Computed values

hexagonal MoN (molybdenum nitride) [No. 194], neutral vacancy on the Mo sublattice (VMo) (site 1 of 2), 32-atom cell, Mo-rich | LDA | formation energy E_f: 1.72 eV
hexagonal intermetallic ScRu2 [No. 194], neutral vacancy on the Ru sublattice (VRu) (site 2 of 2), 36-atom cell, Ru-rich | SevenNet-l3i5 (machine-learned potential) | formation energy E_f: 1.61 eV
Ga4P2AsSb [R3m], neutral P-on-As antisite, 32-atom cell, from the pure elements | LDA (remark: doubtful: it includes the strain energy of another functional's geometry) | formation energy E_f: 0.02 eV
orthorhombic HfGeO4 [No. 65], neutral vacancy on the O sublattice (VO) (next to 1 Ge and 2 Hf), under -0.8% of biaxial strain in the (010) plane (on the ordered crystal's own axes), 24-atom cell, from the pure elements | PBEsol | formation energy E_f: 5.21 eV
monoclinic ordered Si0.5Ge0.5 [No. 8], neutral vacancy on the Si sublattice (VSi) (site 2 of 6), 36-atom cell, Ge-rich | PBEsol (remark: doubtful: it includes the strain energy of another functional's geometry) | formation energy E_f: 2.95 eV
monoclinic GeSi2N4 [No. 9], neutral interstitial Li atom (Li(i)), 28-atom cell, from the pure elements | LAK (remark: doubtful: it includes the strain energy of another functional's geometry) | formation energy E_f: 4.63 eV
cubic intermetallic ScTaMo4 [No. 216], neutral Mo on the Ta site (MoTa), 24-atom cell, from the pure elements | PBE | formation energy E_f: 0.76 eV
rhombohedral ordered GaP0.5As0.5 [No. 160], neutral P self-interstitial (P(i)), 32-atom cell, from the pure elements | PBE (remark: doubtful: it includes the strain energy of another functional's geometry) | formation energy E_f: 4.09 eV
demicheleite-(Cl) (BiSCl) [No. 62], neutral interstitial H atom (H(i)), 24-atom cell, from the pure elements | PBEsol+D3 (remark: doubtful: it includes the strain energy of another functional's geometry) | formation energy E_f: 0.78 eV
trigonal HfSiC2 [No. 156], neutral vacancy on the C sublattice (VC) (next to 1 Hf and 3 Si), 32-atom cell, from the pure elements | SCAN (remark: doubtful: it includes the strain energy of another functional's geometry) | formation energy E_f: 2.38 eV
tetragonal HfBaO2S [No. 99], neutral Hf self-interstitial (Hf(i)), 30-atom cell, from the pure elements | SevenNet-l3i5 (machine-learned potential) | formation energy E_f: 3.47 eV
trigonal Ga5AlAs6 (gallium aluminum arsenide) [No. 156], neutral As on the Ga site (AsGa) (site 3 of 5), 36-atom cell, from the pure elements | PET-OMAD-S (machine-learned potential) | formation energy E_f: 1.90 eV
B1 HfN, neutral N self-interstitial (N(i)), 32-atom cell, N-rich | PET-OMAD-S (machine-learned potential) | formation energy E_f: 3.19 eV
ZrAs [Fm-3m], neutral Zr interstitial, 32-atom cell, Zr-rich | LDA | formation energy E_f: 5.77 eV
tetragonal HfTa2C3 (hafnium tantalum carbide) [No. 139], neutral Hf on the Ta site (HfTa), 30-atom cell, from the pure elements | PBE (remark: doubtful: it includes the strain energy of another functional's geometry) | formation energy E_f: -0.94 eV
tetragonal BaAg2O2 (barium silver oxide) [No. 141], neutral Ag self-interstitial (Ag(i)), 30-atom cell, from the pure elements | PBEsol+D3(BJ) (remark: doubtful: it includes the strain energy of another functional's geometry) | formation energy E_f: 1.85 eV
WMo3Se8 [Pmm2], neutral Mo-on-Se antisite (site 1 of 4), 24-atom cell, from the pure elements | r2SCAN (remark: doubtful: it includes the strain energy of another functional's geometry) | formation energy E_f: 4.84 eV
hexagonal PbSi2C3 [No. 186], neutral vacancy on the Pb sublattice (VPb), 36-atom cell, from the pure elements | r2SCAN (remark: doubtful: it includes the strain energy of another functional's geometry) | formation energy E_f: -0.43 eV
MoW2S6 (molybdenum tungsten sulfide), neutral vacancy on the Mo sublattice (VMo) in a sheet, 36-atom cell, from the pure elements | PBE | formation energy E_f: 6.71 eV
rutile SnO2, neutral vacancy on the O sublattice (VO), 24-atom cell, Sn-rich | r2SCAN (remark: doubtful: it includes the strain energy of another functional's geometry) | formation energy E_f: 1.79 eV
trigonal MgCd3Zn4O8 (magnesium cadmium zinc oxide) [No. 156], neutral vacancy on the O sublattice (VO) (site 5 of 8), 48-atom cell, from the pure elements | MACE-MPA-0 (machine-learned potential) | formation energy E_f: 3.69 eV
triclinic InScSiGeO7 [No. 1], neutral O self-interstitial (O(i)), 33-atom cell, from the pure elements | r2SCAN+D3(BJ)-ATM | formation energy E_f: 1.53 eV
zinc-blende InP [F-43m], neutral Li interstitial, 32-atom cell, P-rich | LDA (remark: doubtful: it includes the strain energy of another functional's geometry) | formation energy E_f: -0.07 eV
CsRbClI [P4mm], neutral Cl vacancy, 32-atom cell, from the pure elements | PBE | formation energy E_f: 4.14 eV